Computed values

Crystal	Space group	Case	Method	Result
zirconium molybdenum nitride (ZrMoN$_{2}$)	P$\bar{6}$m2, hexagonal	-	PET-OMat-S (machine-learned potential)	bulk elastic modulus 231 GPa
GeSi$_{2}$O$_{6}$	C2, monoclinic	+0.8% equibiaxial strain in (100)	PBEsol	cell volume per atom 13 Å³ per atom
2H-SiGe	-	-	PET-MAD-S 1.6 (machine-learned potential)	formation energy per atom 0.0 eV atom⁻¹
HfTiSi2O8	Pmmm	-4.5% biaxial strain in the (010) plane, other dimensions held	GLLB-SC	theoretical minimum direct band gap 3.450 eV